Computed values

* In1 N1 [P6_3mc], I2 stacking fault on (0001), 2×10²⁰ e⁻/cm³ in the conduction band: r2SCAN (remark: not checked against measurements) fault energy per unit area 81.5 mJ/m²
* Cd1 S1 [P6_3mc], I1 stacking fault on (0001): HSE06 on r²SCAN geometries (remark: not checked against measurements) fault energy per unit area 5.9 mJ/m²